Crystal  Space group  Case  measured  Method  Result
As4Ga4HgTe  R3m  -  -  hybrid DFT (HSE06)  ΔHf -0.37 eV atom⁻¹
GeS3Se3Zr2  P3m1  -  -  DFT-LDA  volume 21.4 Å³ per atom
ordered Mg0.6Zn0.4O  C2/m  -  -  DFT (PBEsol)  modulus of rigidity (Hill average) 98.34 GPa; Young's modulus (Voigt–Reuss–Hill average) 246.9 GPa; isotropic Poisson ratio (VRH) 0.255; isotropic aggregate VP 7.768 km s⁻¹; transverse sound velocity vt of the polycrystalline aggregate 4.452 km s⁻¹
ordered In0.5Ga0.5N  I-42d  (001) plane strained biaxially by +0.5%  -  GFN1-xTB (tight binding)  total energy per atom referenced to zero strain 0.278 meV/atom; mean in-plane stress σ∥ (positive = tensile) 0.607 GPa
IrNi3Ru5  P31m  -  -  DFT (r2SCAN)  ΔHf 0.14 eV atom⁻¹
CNb2  P-3m1  under uniaxial strain of -1.2% in the [0001] direction  unstrained NbC0.5 (alloy, orthorhombic): band gap 0 eV (a metal, no gap)  WC  calculated energy band gap 0.00 eV
B2GaP3  P3m1  -  -  HISS  calculated energy band gap 1.00 eV
F6FeLa  Fm-3m  (110) plane strained biaxially by -0.8%  -  hybrid DFT (HSE06)  volume 19.3 Å³ per atom